Computed values

| Formula | Space group | Case | Functional | Cell volume per atom [Å³ per atom] |
|---|---|---|---|---|
| In3AlPAs3 | Pmm2 | at 2 GPa | GGA-PBEsol | 25.2 |
| GaRhFeZr | No. 216 | -0.75% equibiaxial strain in (001) | GGA-PBEsol | 14.2 |
| nickel trialuminide | No. 2 | - | HSE | 14.0 |
| ZrCu2Ni2Ga | Imm2 | - | GGA-PBEsol | 13.0 |